Compound	Space group	Theory	Result
yttrium nickel phosphide (Y6Ni20P13)	P-6, No. 174	r²SCAN	electrons per atom (filled shells, Y 4d) 2.4; band centre from the Fermi level (filled shells, Y 4d) -3.28 eV; electrons per atom (filled shells, Ni 3d) 8.9; band centre from the Fermi level (filled shells, Ni 3d) -2.37 eV; electrons per atom (filled shells, P 3p) 3.9; band centre from the Fermi level (filled shells, P 3p) -4.99 eV
BeSiSb2	I-42d, No. 122	r²SCAN+rVV10	bulk modulus 64 GPa
LaPd3O4	Pm-3n	r²SCAN	field gradient Vzz (La) 0.00 ×10²¹ V/m²; field gradient Vzz (O) -11.0 ×10²¹ V/m²; field gradient's asymmetry (O) 0.00; quadrupole coupling size (O) 6.82 MHz; highest NQR line (O) 2.05 MHz
scandium zirconium ruthenium boride (ScZr2Ru5B2)	P4/mbm, No. 127	r²SCAN	nearest neighbours (Ru–B) 2.20 Å; nearest neighbours (Sc–Ru) 2.69 Å; nearest neighbours (Zr–B) 2.69 Å